NbOBr2, vanadium atom occupying a Nb lattice site in a sheet, substituted fraction x = 1/8
functional: HISS+SOC
EA: 4.31 eV

NaCr5Se8 in C2/m, neutral V_Se (site 1 of 4), supercell size: 28 atoms
functional: N12-SX
remark: doubtful
calculated widest band gap in the vicinity of the Fermi level: 0.469 eV

ZrS2I2 in C2/m, neutral I_S (site 1 of 2), vs. pure elements, 30 atoms/cell
functional: rVV10
energy of formation: 0.69 eV

AuInBi in P63mc, (10-10) surface, 7.8 Å film
functional: r²SCAN+SOC
density of states within about 0.2 eV of the Fermi energy: 0.434 states/eV per atom